DFT results

Zn on Al's site near the interface of amorphous Al2O3 on amorphous InGa3Zn2O8, 5.2 Å into the amorphous Al2O3 from interface 1, at a site bonded to 6 O
functional: TASK
remark: one site in one model; the glass itself may hold the carrier; the same calculation in HSE06 missed its lab check
(0/-1) charge transition level above the a-InGa3Zn2O8 VBM: 0.57 eV